Simulation summary

| Formula | Space group | Case | Functional | Remark | Result |
|---|---|---|---|---|---|
| amorphous In-Ga oxide (In:Ga = 2:1) | - | Ga atom (bonded to 4 O at 1.79 to 2.01 Å), defect-free, quenched sample 3 | HSE06 on r²SCAN geometries | such values missed their lab check; a learned potential made the glass | NQCC C_Q for Ga-71 29.6 MHz |
| rutile TiO2 with 4 interstitial H and 1 Ti vacancy in 16 formula units | - | lowest arrangement found, stress-free, space group P1 | DD-PBE0 on r²SCAN+rVV10 geometries | not checked against measurements; the rutile cell can't hold a distortion that may lower it | theoretical band gap 3.21 eV |
| gaseous ScCl2(NiPr2) | - | name: dichloro(diisopropylamido)scandium | binary-encounter-Bethe (BEB) theory on Hartree-Fock orbitals with an ωB97M-V threshold | not checked against measurements | total electron-impact ionization cross section Q_ion(70 eV) 26.5 Å²; total electron-impact ionization cross section Q_ion(100 eV) 25.9 Å²; total electron-impact ionization cross section Q_ion(200 eV) 20.5 Å²; total electron-impact ionization cross section Q_ion(500 eV) 12.0 Å²; total electron-impact ionization cross section Q_ion(1000 eV) 7.29 Å² |
| alpha-quartz SiO2 | P3221 | H_i–Ga_Si pair, in its lowest form at each charge | DFT-HSE06 | the pair may not be bound; not checked against measurements | thermodynamic transition level ε(0/-2) relative to the valence band maximum at a hydrostatic volumetric strain of -1.5% 6.507 eV; thermodynamic transition level ε(0/-2) relative to the valence band maximum at a hydrostatic volumetric strain of +1.5% 6.468 eV; (0/-2) charge transition level above the VBM at -2% biaxial strain in the (001) plane 6.541 eV; (0/-2) charge transition level above the VBM at +2% biaxial strain in the (001) plane 6.416 eV; (0/-2) charge transition level above the VBM at -1% strain under uniaxial stress along [100], most favorable defect orientation 6.509 eV; (0/-2) charge transition level above the VBM at +1% strain under uniaxial stress along [100], most favorable defect orientation 6.465 eV |
| wurtzite GaN with Lu on 33.3% of the cation sites | - | (0001) film at +2% biaxial strain, one quasi-random Ga32Lu16N48 cell, uniform polarization reversal through the layered hexagonal structure | DFT (LDA) | not checked against measurements | energy barrier for polarization reversal 240.2 meV per formula unit; ΔE between final and initial polarization states, E_final − E_initial, with dopants kept on their original sites 1.3 meV per formula unit; Ps = ΔP/2 along the c axis 102.3 μC/cm2 |
| a single W adatom on one layer of pseudomorphic Rh on Cu(111) | - | - | transition-state theory on r²SCAN+rVV10 | not checked against measurements; the program warned about an electronic state; the slab's magnetism may be an artefact; the added element's arrangement is assumed; the prefactor is assumed, and may be tenfold off | Γ_hop per path in the easiest direction at 25 °C 3.2e+08 s⁻¹; Γ_hop per path in the easiest direction at 100 °C 2.9e+09 s⁻¹; Γ_hop per path in the easiest direction at 250 °C 3.9e+10 s⁻¹; Γ_hop per path in the easiest direction at 400 °C 1.8e+11 s⁻¹ |
| a bilayer of SnSSe (Se-Sn-S from the bottom) on SnS2 in AbC BcA stacking | - | sites lettered from the bottom, anions in capitals, strained to a common lattice | r²SCAN+rVV10 | not checked against measurements | total energy relative to the AbC AbC-stacked bilayer 9.69 meV per unit cell; spacing of the atomic planes bounding the van der Waals gap 3.199 Å; electrostatic potential offset between vacuum plateaus (top minus bottom) -278.8 mV; interlayer shear mode frequency in the rigid-layer approximation 15.0 cm-1; ω_LBM (rigid layers) 29.6 cm-1; interlayer electron transfer (bottom to top) -0.90 ×10¹² cm⁻² |
| clean GaN(10-10) | - | O atom (bonded to H and C; donating an H bond to N) of intact adsorbed hexafluoroacetylacetone (enol), coverage 1.01 per nm² | r²SCAN on r²SCAN+rVV10 geometries | at best metastable, as a reacted form is lower | Bader charge on O in the ground state -1.23 e; O Bader charge (core-hole state, incl. hole charge) -0.72 e; screening electrons gained by the adsorbate with the core hole (Bader count, which overstates charge transfer) 0.34 |
| MoSi2 | I4/mmm | Mo vacancy | DFT-r2SCAN | this method missed its lab check on diffusion in compounds; a lower path may exist; uses lower magnetic states in which it wasn't relaxed | activation energy for migration within the ab plane 5.86 eV; migration energy along the c axis 7.55 eV |
| hexagonal La2O3 | P-3m1 | Mn on La's site, charge +2, spin 1, about C3v symmetry | DFT-HSE06 | - | net spin magnetization summed over all La sites 0.01 electrons; net spin magnetization summed over all Mn sites 1.85 electrons; net spin magnetization summed over all O sites 0.14 electrons |
| ZnO | - | Vac_O–Ga_Zn pair, net spin 1 μB at charge +2 and 0 μB at charge +1 | HISS | one charge is never the lowest (negative U); the pair isn't bound at some charges; such barriers missed their lab check, and real ones can be far lower | classical e⁻ capture barrier (CCD curve crossing, q_initial = +2) 0.19 eV; non-radiative electron-capture barrier by Marcus theory, starting from charge state +2 0.10 eV; ΔEb for hole capture, q = +1 (classical, from potential energy curves along the configuration coordinate) 0.01 eV; Eb (Marcus), hole capture, q = +1 0.01 eV |
| amorphous ternary oxide containing indium and zinc in a mole ratio of 1 to 1 | - | Zn atom (bonded to 5 O at 1.99 to 2.36 Å), defect-free, quenched sample 5 | DFT-r2SCAN | such values missed their lab check; a learned potential made the glass | ⁶⁷Zn NQCC (C_Q) 20.3 MHz; asymmetry parameter η of the electric field gradient tensor 0.04 |
| SiI3OCH3 + HI → SiI4 + CH3OH (gas-phase protonolysis) | - | - | CCSD(T)//ωB97X-D3(BJ) | the same calculation in ωB97M-V missed its lab check on activation energies; its basis overbinds saddles with such heavy atoms, so the barrier is probably too low | activation enthalpy at 298 K relative to the separated reactants on the singlet surface 100.3 kJ/mol |
| gaseous SnMe3Cl | - | name: chlorotrimethyltin | binary-encounter-Bethe (BEB) theory on Hartree-Fock orbitals with an ωB97M-V threshold | this method missed its lab check | peak total electron-impact ionisation cross-section 16.0 Å² |
| baddeleyite-type HfO2 | - | Vac_O–Lu_Hf pair, charge -1, on the O site with 4 Hf at 2.14 to 2.25 Å, atom: O with 2 Hf at 2.00 to 2.08 Å and 1 Lu at 2.16 Å, 2.2 Å from the defect | HSE06 ΔSCF on r²SCAN geometries | such values missed their lab check | O 1s core-level shift relative to the same site in the perfect crystal -0.61 eV; O 1s XPS chemical shift vs. the mean of all oxygen sites in the defect-free crystal -0.87 eV |
| the reaction Ti(N(CH3)2)3Cp(NH)* → Ti(N(CH3)2)3(Cp)* + NH* on N/Ti-terminated TiN(100) | - | - | optB88-vdW//rev-vdW-DF2 | this method puts whole depositions too far uphill | reaction energy with each species adsorbed separately 0.80 eV |